DFT results

| Crystal | Symmetry | Case | Functional | Remark | Result |
|---|---|---|---|---|---|
| an N dangling bond (backed by two Ga and one Al) near the interface of Si3N4 on the polar faces of Al0.25Ga0.75N | - | 1.0 Å into the Al0.25Ga0.75N from interface 2, the N face, (000-1), of Al0.25Ga0.75N against Si3N4, total charge 0, reaction: N• + H2 → N-H + H | r²SCAN | one path at one site in one model; the bonds that change differ from those named; the released atom ends up bonded, not free; an end point may not be fully relaxed; more than one step, with one saddle converged; not checked against measurements | energy of the transition state relative to the neutral dangling bond alone and H2 in the gas 0.82 eV |
| thermal ALD of Mo on Mo(111) from Mo((CH3)3CN)2(N(CH3)2)2, then O3, then H2 | - | doses: 10 Pa for 2 s then 100 Pa for 10 s then 100 Pa for 10 s, with 5 s purges | a mean-field microkinetic model on rev-vdW-DF2 (worse than guessing on published processes) | this model missed its lab check; the model has no sink for the precursor's carbon, so any that stays limits growth; saturation is unsure, as dense layers rebuild the surface; by-products leave only because the model's crowding weakens their binding; self-limited growth | net Mo growth per cycle (400 °C) 2.5 atoms/nm² |
| ruthenium in place of an molybdenum atom in amorphous MoN | - | sample mean, one value per site | RPBE on r2SCAN geometries | not checked against measurements; a learned potential made the glass; only 2 sites gave a value; sites were chosen for an easy hop of the host's atom | binding energy to a neighbouring Mo vacancy (positive if they attract) 0.14 eV; activation energy of the vacancy hop relative to Mo's own (barrier difference less binding) -0.47 eV |
| gaseous FeO2 | - | name: iron dioxide | PBE0-D3(BJ)//ωB97X-D3(BJ) | not checked against measurements; a ground state's spin is unsure | vertical electron affinity 2.28 eV; adiabatic electron affinity 2.62 eV; anion vertical detachment energy 3.11 eV |
| one adsorbed Rh atom at a B-type step (triangular microfacet) of Rh(111) with an alternating Rh–Ge step edge | - | - | r2SCAN+rVV10 | this method missed its lab check on metal adatoms; the adatom is metastable, as it's lower once it enters or rearranges the surface; the slab's magnetism may be an artefact; the added element's arrangement is assumed | adsorption energy at the step's foot, from the free atom (negative if bound) -5.042 eV |
| Co | P6<sub>3</sub>/mmc | B at an interstitial site (B<sub>i</sub>), FM order, global-minimum site, CN(B–Co) = 6 | RPBE | rough, from a coarse k-mesh | relaxation volume 8.2 Å³ |
| Si(100)-(2×1), with one F on each dimer atom | - | Hf atom (bonded to 4 Cl, and to F of the surface) of intact adsorbed HfCl4, coverage 0.85 per nm² | PBEsol ΔSCF on r2SCAN+rVV10 geometries | its lab check passed, but had no case like this; its calibration, in a metal, may not carry over; at best metastable, as a reacted form is lower; less sure, as electrons probably drifted into a level that the hole pulls down; less sure for a transition metal in a compound | core-level Hf 4f7/2 binding energy (from the vacuum level of the adsorbate-free surface, calibrated to one measured line) 22.91 eV |
| amorphous In-Ga-Zn oxide (In:Ga:Zn = 1:1:2) | - | In atom (neighbours O at 2.11, 2.12, 2.13, 2.16 and 2.21 Å; nearest metal Zn at 3.06 Å; 3.95 Å from the defect) at an O vacancy (charge +1; the missing O was bonded to 1 In and 2 Zn; nearest metals Zn at 1.7 Å, Zn at 2.2 Å, In at 2.2 Å, Zn at 2.8 Å and In at 3.2 Å) | HSE06 on r2SCAN geometries | not checked against measurements; a learned potential made the glass; it may ionize in a larger cell; this method's Ga and In couplings were 30 to 70% too small in two measured radicals; the isotropic part lacks core polarization; this form is never the stable one in HSE06 | isotropic ¹¹⁵In hyperfine coupling 105 MHz; principal ¹¹⁵In hyperfine value (smallest in size) 104 MHz; principal ¹¹⁵In hyperfine value (middle in size) 104 MHz; principal ¹¹⁵In hyperfine value (largest in size) 106 MHz |
| Ta(NMe2)5 adsorbed on hydroxylated monoclinic HfO2(-111), with 2.3 terminal OH, 2.3 bridging OH and 2.3 H2O per nm² | - | intact molecule, surface coverage 0.76 nm^-2 | rev-vdW-DF2//r2SCAN+rVV10 | not checked against measurements | adsorption energy (negative if bound) -0.74 eV |
| the reaction SiHF2* → SiHF* + F* on Ru(0001) | - | - | rev-vdW-DF2 | this method missed its lab check; further bonds break past the saddle | activation barrier from the adsorbed reactant 1.12 eV |
| rhombohedral LaAlO3 | R-3c | Cu on Al's site, in its lowest form at each charge | DD-r2SCAN | not checked against measurements | transition level above valence band (-1/-2) 5.10 eV |
| monoclinic HfO<sub>2</sub>, space group P21/c, with Ce substituted on 6.25% of the cation sublattice | - | coherent with the (111) plane of the polar phase at +1% biaxial strain, in its own most stable orientation, one SQS supercell (Hf<sub>30</sub>Ce<sub>2</sub>O<sub>64</sub>) | r²SCAN | not checked against measurements; the monoclinic phase is strongly distorted | mean static permittivity (at fixed strain) 32.0; static permittivity normal to the film (at fixed strain, with its long axis at about 55° to the film's normal, its twofold axis at about 55° to the film's normal and the normal within its acute angle) 23.1; mean optical permittivity 4.66; lowest principal static permittivity (at fixed strain) 17.4; middle principal static permittivity (at fixed strain) 26.0; highest principal static permittivity (at fixed strain) 52.6 |
| electron-impact polar dissociation of FeBr gas to Br⁻ + Fe⁺ | - | - | CCSD(T)//ωB97X-D3(BJ) | not checked against measurements; a ground state's spin is unsure | thermochemical threshold energy at 0 K 7.44 eV |
| Langmuir–Hinshelwood step H<sub>2</sub>O* + Cl* → HCl* + OH* on the Ni-terminated (100) face of δ-Ni<sub>2</sub>Si (lattice parameters b < a < c) | - | - | r2SCAN+rVV10//rev-vdW-DF2 | the same calculation in rev-vdW-DF2 missed its lab check; a lower minimum lies just before the saddle; the top lies below the separated reactants or products | activation barrier from the separately adsorbed reactants 0.74 eV |
| O vacancy in amorphous In–Ga–O with a cation ratio In:Ga of 1:2 | - | 180-atom cell, configuration 3 | HSE06 + transition-state theory with r2SCAN prefactors | a learned potential made the glass; not checked against measurements | log10 of the defect's diffusivity in cm²/s (charge +2, at 100 °C) -14.7; log10 of the defect's diffusivity in cm²/s (charge +2, at 200 °C) -11.7; log10 of the defect's diffusivity in cm²/s (charge +2, at 300 °C) -9.9; log10 of the defect's diffusivity in cm²/s (charge +2, at 400 °C) -8.7 |
| aqueous cleavage of the Ge-Ge bond of GeH2(GeH3)-GeH3 (a cluster model of germanium) by F⁻ with NH4⁺ | - | reactants plus 3 explicit H2O, preformed etchant complex conc. 1 M, direct non-adduct route | LC-ωPBE-D3(BJ)/SMD//B3LYP-D4 | this method missed its lab check; ωB97M-V's barriers for Ge and SiGe are far above those from measured etch rates | Gibbs energy barrier at 25 °C (largest rise from the reactants or any minimum reached first) 165.1 kJ/mol; log10 of the Eyring rate per bond in s⁻¹ (25 °C, 1 mol/L of preassociated etchant) -16.1 |